Simulation summary

We ran r²SCAN+rVV10//rev-vdW-DF2 on the reaction cyclo[C(CH2CH3)(SiH)CHCHCHCH]* → (EtCp)* + SiH* on Ni/Si-terminated NiSi(010) (axes b < a < c) (remark: not checked against measurements) and found that its reaction energy (each species adsorbed separately) is -0.43 eV.
When H3O⁺-assisted cleavage of the Si–O bond by H3PO4 in water for the Si(OH)F2-OSiH3 cluster model of SiO2 (3 further explicit waters, etchant at 1 mol/L, its parts already together, associative path) is calculated with r²SCAN-D4/SMD//B3LYP-D4 (remark: this method missed its lab check; the change with temperature is unreliable), the log10 of the Eyring rate per bond in s⁻¹ (80 °C, 1 mol/L of preassociated etchant) is 3.4 and the log10 of the Eyring rate per bond in s⁻¹ (160 °C, 1 mol/L of preassociated etchant) is 3.3.
We ran ωB97M-V//ωB97X-D3(BJ) on gaseous WF5(OEt) (name: ethoxopentafluorotungsten) (remark: not checked against measurements; the ion is at best metastable) and found that its adiabatic ionization energy is 10.79 eV.
When the reaction Ru(CO)3(tmm·H)* + H2 → RuH(CO)3* + tmm·H2 on hydroxylated monoclinic ZrO2(-111), with 4.5 bridging OH per nm², carrying the product of O-H* + Ru(tmm)(CO)3 → O-Ru(CO)3(tmm·H)* (1.33 nm² cell, gas at 10 Pa) is calculated with transition-state theory on optB88-vdW//r²SCAN+rVV10 (remark: not checked against measurements; with estimated vibrations), the log10 of the rate constant of the reaction from the adsorbed state in s⁻¹ (250 °C) is -0.2.